First-principles data

Task: estimate the LAK on r2SCAN geometries result for an In atom (neighbours O at 2.09, 2.12, 2.20, 2.20, 2.27 and 2.29 Å; nearest metal Ga at 3.05 Å; 3.47 Å from the defect) at an O vacancy holding one H (charge 0; as H on metal; the missing O was bonded to 1 In, 1 Ga and 2 Zn; nearest metals Ga at 1.9 Å, Zn at 2.4 Å, Zn at 2.5 Å, In at 2.9 Å and Ga at 3.4 Å) in a-InGaZnO4 (cooling rate 270 K/ps) (remark: not checked against measurements; a learned potential made the glass; the isotropic part lacks core polarization; this form is never the stable one in HSE06).
Answer: Fermi contact term for ¹¹⁵In 68.2 MHz, smallest-magnitude principal value of the ¹¹⁵In hyperfine tensor 63.6 MHz, ¹¹⁵In hyperfine interaction along the principal axis of second-strongest coupling 63.8 MHz and ¹¹⁵In HFCC (largest-magnitude principal component) 77.1 MHz